According to DFT-r2SCAN, Hf3TiO8 (I-42m) has a volume of 10.9 Å³/atom. According to DFT-r2SCAN, MnGe2 (I4/mcm) has a shear modulus of 66 GPa and a Young's modulus of 158 GPa. At the DFT-PBEsol level, the O(i) defect in spiroffite-type Co2Te3O8 (remark: may include the filling of a band) shows a binding energy of one added O atom of 0.65 eV. At the DFT-r2SCAN level, triclinic Bi7Zn16GaV8O48 (P1) shows an energy of formation of -1.93 eV/atom. According to DFT-HSE06, LiAg3Ga20S32 (I-42m) has a calculated band gap with spin-orbit coupling of 2.39 eV, a density of 3.70 g/cm³ and an energy above competing phases of 5 meV/atom. According to DFT-r2SCAN, hexagonal intermetallic ScPdSn (P-62c) has a volume of 19.4 Å³/atom. At the r²SCAN+D4 level, trigonal CuTa2S4 (copper tantalum sulfide) (P3m1) shows a shear modulus of 37 GPa and a Young's modulus of 94 GPa. According to DFT-r2SCAN, HfVB4 (P6/mmm) has a net moment of 0.00 μB/atom.